First-principles data

Task: estimate the HSE06 result for RaIBr (space group Pnma).
Answer: theoretical lowest direct bandgap 4.69 eV

Task: estimate the r2SCAN result for GaGd3N (space group Pm-3m).
Answer: mass density 8.33 g/cm^3, decomposition energy ΔEd (compound minus competing phases) -9 meV/atom, cohesion energy 4.95 eV atom⁻¹ and density of states at the Fermi level 0.31 per eV per atom

Task: estimate the rev-vdW-DF2 result for Zr2BeP2 (space group P63/mmc).
Answer: mass density 5.45 g/cm^3, decomposition energy ΔEd (compound minus competing phases) 84 meV/atom and density of states at the Fermi level 0.26 per eV per atom

Task: estimate the PBE result for Ga4Ni4Eu3 (space group I-43m).
Answer: formation enthalpy -0.50 eV atom⁻¹